DFT results

formula; system; functional; remark; εr^S (static, mean); smallest eigenvalue of the static εr tensor at zero strain change; ε2^S (static, ε1^S ≤ ε2^S ≤ ε3^S, principal values); largest principal static relative permittivity ε^S
ZrO2 in the tetragonal P42/nmc phase with 3.12% calcium and 3.12% molybdenum substitution on the cation sublattice; zero pressure, one Zr30CaMoO64 SQS; DFT-HSE06; the same calculation in r2SCAN+rVV10 missed its lab check; 43.0; 20.6; 50.6; 57.8